First-principles data

Crystal; Space group; System; Method; Remark; Result
F2NiPt; R-3m, No. 166; (11-20) surface plane, 7.0 Å film; DFT (PBEsol); -; work function 5.13 eV
CoGe4NiRu2; Cm, No. 8; -; vdW-DF-cx; -; density of states within about 0.2 eV of the Fermi level 0.490 states/eV per atom
BiIrO4; P21/c, No. 14; (001) surface plane, 7.3 Å film; vdW-DF-cx; doubtful: it includes the strain energy of another functional's geometry; surface energy 1.09 J/m2
AuSb; Pnma, No. 62; -; HSE06 hybrid DFT; -; computed band gap 0.00 eV
AsCu3Se4; P-43m, No. 215; Sb_Se center, 1 in 16; DFT-LDA; -; density of states within about 0.4 eV of the Fermi level 0.483 states/eV per atom
CoTaTe2; P21/c, No. 14; Se_Te center (5-fold site), 1 in 16; r2SCAN+D3(BJ); -; substitution energy -0.47 eV
O4WY; C2/c, No. 15; -; HSE06 hybrid DFT; doubtful: it includes the strain energy of another functional's geometry; formation energy -2.71 eV/atom
CoGeNb; P63mc, No. 186; (11-20) surface plane, 6.0 Å film; DFT-LDA; -; magnetic moment 0.21 μB/atom
Al2Ga2NP3; R3m, No. 160; (11-20) surface plane, 7.3 Å film; HISS; -; ionization potential 6.25 eV
Cd3Se7Zn4; R3, No. 146; V_Zn^0 center (site 2 of 2), 42-atom cell, from the pure elements; r2SCAN meta-GGA; doubtful; formation energy 3.66 eV
Ag2InSe2S; Cc; (010) surface, 18.7 Å film; HSE06 hybrid DFT; -; density of states within about 0.2 eV of the Fermi level 0.495 states/eV per atom
Ca5O6V; C2/m, No. 12; S_O center (site 1 of 2), 1 in 24; r2SCAN meta-GGA; not the ground state; substitution energy 3.29 eV